First-principles data

r2SCAN run on cubic AgCu4Zr [F-43m], neutral Zr vacancy defect, at the Zr-rich extreme finished: formation energy = 2.84 eV
r2SCAN run on ZnxMg1−xGeP2 (x = 0.5) [I-42d], random solid solution finished: mean first-shell distance R for Zn–P pairs = 2.39 Å, mean first-shell distance R for Mg–P pairs = 2.50 Å
r2SCAN run on CuAu-type PtNi, dilute Mg dopant (remark: it replaces Ni) finished: enthalpy of dissolution per solute atom at saturation = 0.37 eV, relaxation volume ΔV_rel = 4.6 Å³ per solute atom
r2SCAN with HSE06 band edges run on YSi3N5 [P212121], O on N's site, site 4a at 0.18 0.7 0.7 finished: transition level (+/-) above E_v = 4.06 eV, transition level (+/-) below E_c = 1.08 eV
r2SCAN run on (001)-oriented orthorhombic GaPd3La4 surface [Pmm2], La-terminated, with Pd beneath finished: workfunction = 2.71 eV
r2SCAN with HSE06 band edges run on monoclinic RbC4N5 [P21/c], S incorporated on the N sublattice, atomic position 4e: 0.12, 0.63, 0.91 (remark: further charges may be stable) finished: donor level (+/0) above E_v = 2.97 eV, donor level (+/0) below E_c = 2.02 eV
HSE06 run on aluminum nitride (AlN), N self-interstitial next to S incorporated on the N sublattice finished: total spin moment for q = +1 = 1 μ_B, total spin moment for q = 0 = 0 μ_B
HSE06 on a learned potential's paths run on pyrochlore gadolinium stannate, O diffusion via vacancies, ion charge: -2, path: the easiest finished: diffusion barrier = 0.77 eV
r2SCAN+rVV10 with HSE06 band edges run on monoclinic TiZrS4 [C2/m], Ti vacancy defect, at the chemical potential limit most favorable to the defect (remark: further charges may be stable) finished: formation energy at the VBM for charge state +2 = 1.93 eV, formation energy at the VBM for charge state 0 = 2.74 eV, formation energy at the VBM for charge state -1 = 4.04 eV, formation energy at the VBM for charge state -2 = 4.10 eV, formation energy at the VBM for charge state -4 = 5.65 eV
r2SCAN with HSE06 band edges run on rhombohedral Ga4CdP4S [R3m], P on the S site, at the chemical potential limit most favorable to the defect finished: formation energy at the VBM for charge state +1 = 1.65 eV, formation energy at the VBM for charge state 0 = 1.31 eV, formation energy at the VBM for charge state -1 = 1.37 eV
r2SCAN run on (100)-oriented monoclinic VNb3O8 surface [Cm], O-terminated, with Nb beneath finished: workfunction = 4.12 eV
r2SCAN with HSE06 band edges run on AgCuHgSiSe4 [I-4], Si vacancy (remark: further charges may be stable) finished: transition level (2+/0) above E_v = 0.27 eV, transition level (2+/0) below E_c = 0.58 eV, transition level (0/2-) above E_v = 0.73 eV, transition level (0/2-) below E_c = 0.12 eV